Co₃Ir(001) slab (P2₁/m), slab: large / RPBE / RPBE ΔE_ads(*O) 0.57 eV